DFT results

At the r2SCAN+rVV10 level, a C atom (in CH3; bonded to 3 H, and to Si of the surface) of reacted AlMe3 (split into C2H6AlBr (with Br from the slab, with no bond to the surface) and CH3 (on Si)) on Si(100)-(2×1), with one Br on each dimer atom (coverage 0.85 per nm²) (remark: other products may be lower) shows a bond length C-H of 1.09 Å, a bond length C-Si (to the surface) of 1.88 Å and a height above the adsorbate-free surface's top heavy atom of -0.2 Å.
According to r2SCAN+rVV10, a C atom (in C5H7O2; bonded to H and 2 C) of reacted acetylacetone (enol) (split into C5H7O2 (on Y) and H (on O)) on bare bixbyite Y2O3(111) (coverage 0.52 per nm²) (remark: other products may be lower) has a bond length C-H of 1.08 Å, a shortest bond length C-C of 1.40 Å, a longest bond length C-C of 1.42 Å and a height above the adsorbate-free surface's top heavy atom of 1.9 Å.
According to r2SCAN+rVV10, a C atom (bonded to H and 2 C, and to 2 W of the surface) of intact adsorbed ZrCp(NMe2)3 on pristine W(110) (θ = 0.88 nm⁻²) (remark: partly dissociated, with a bond stretched by over 18%) has a bond length C-H of 1.10 Å, a shortest bond length C-C of 1.47 Å, a longest bond length C-C of 1.50 Å, a shortest bond length C-W (to the surface) of 2.29 Å, a longest bond length C-W (to the surface) of 2.72 Å and a height above the adsorbate-free surface's top heavy atom of 2.0 Å.
According to r2SCAN+rVV10, a C atom (bonded to 2 H, C and Zn) of intact adsorbed ZnEt2 on (0001) face of wurtzite-structure ZnO after hydroxylation, carrying 5.6 OH bridges per nm² (θ = 0.92 nm⁻²) (remark: the slab has an unscreened polarization field; at best metastable, as a reacted form is lower; a bond of the surface opens) has a bond length C-H of 1.10 Å, a bond length C-C of 1.54 Å, a bond length C-Zn of 2.02 Å and a height above the adsorbate-free surface's top heavy atom of 1.0 Å.
At the r2SCAN+rVV10 level, a C atom (bonded to H and 2 C; one of 5 alike) of intact adsorbed aniline on hydroxyl-covered m-HfO2(-111) with terminal OH at 2.3/nm², bridging OH at 2.3/nm² and H2O at 2.3/nm² (θ = 0.76 nm⁻²) shows a bond length C-H of 1.09 Å, a bond length C-C of 1.39 Å and a height above the adsorbate-free surface's top heavy atom of 2.0 Å.
According to r2SCAN+rVV10, a C atom (bonded to H and 2 O, and to O of the surface) of intact adsorbed HCOOH on bare β-Ga2O3(010) (coverage 0.73 per nm²) (remark: the surface is metastable, as it has a lower form; at best metastable, as a reacted form is lower; a bond of the surface opens) has a bond length C-H of 1.10 Å, a shortest bond length C-O of 1.34 Å, a longest bond length C-O of 1.41 Å, a bond length C-O (to the surface) of 1.46 Å and a height above the adsorbate-free surface's top heavy atom of 1.3 Å.
At the r2SCAN+rVV10 level, a C atom (bonded to H and 2 C, and to Mo of the surface; one of 2 alike) of intact adsorbed CoCp2 on pristine Mo(110) (θ = 0.89 nm⁻²) (remark: partly dissociated, with a bond stretched by over 18%) shows a bond length C-H of 1.10 Å, a shortest bond length C-C of 1.48 Å, a longest bond length C-C of 1.52 Å, a bond length C-Mo (to the surface) of 2.16 Å and a height above the adsorbate-free surface's top heavy atom of 2.1 Å.
According to r2SCAN+rVV10, a C atom (bonded to 3 H and C; 2.6 Å above the adsorbate-free surface's top heavy atom) of intact adsorbed AlEt3 on bare β-Si3N4 (0001) surface (θ = 0.67 nm⁻²) (remark: the surface is metastable, as it has a lower form; at best metastable, as a reacted form is lower) has a bond length C-H of 1.09 Å and a bond length C-C of 1.53 Å.
According to r2SCAN+rVV10, a C atom (bonded to H, 2 C and Ru, and to Cu of the surface; one of 2 alike) of intact adsorbed Ru(EtCp)2 on pristine Cu2O(111) (θ = 0.81 nm⁻²) (remark: another termination may be more stable; the surface is metastable, as it has a lower form) has a bond length C-H of 1.08 Å, a shortest bond length C-C of 1.45 Å, a longest bond length C-C of 1.48 Å, a bond length C-Ru of 2.17 Å, a bond length C-Cu (to the surface) of 2.12 Å and a height above the adsorbate-free surface's top heavy atom of 1.5 Å.
According to r2SCAN+rVV10, a C atom (bonded to 2 H, C and Al; one of 2 alike) of intact adsorbed AlEt3 on bare AlN(10-10) (coverage 1.08 per nm²) (remark: partly dissociated, with a bond stretched by over 18%; at best metastable, as a reacted form is lower) has a bond length C-H of 1.10 Å, a bond length C-C of 1.54 Å, a bond length C-Al of 1.99 Å and a height above the adsorbate-free surface's top heavy atom of 2.8 Å.
At the r2SCAN+rVV10 level, a C atom (bonded to 2 H, C and P) of intact adsorbed BuPO3H2 on Ru(0001) slab with an ordered (2×2) overlayer of O adatoms in threefold hcp positions (¼ monolayer) (θ = 0.57 nm⁻²) shows a bond length C-H of 1.09 Å, a bond length C-C of 1.54 Å, a bond length C-P of 1.79 Å and a height above the adsorbate-free surface's top heavy atom of 3.5 Å.
At the r2SCAN+rVV10 level, a C atom (bonded to H, 2 C and Mg; C-C 1.37 to 1.45 Å, C-Mg 2.52 Å; one of 2 alike) of intact adsorbed MgCp2 on unpassivated germanium (100) in the p(2×2) tilted-dimer structure (θ = 0.78 nm⁻²) (remark: partly dissociated, with a bond stretched by over 18%) shows a bond length C-H of 1.08 Å and a height above the adsorbate-free surface's top heavy atom of 3.1 Å.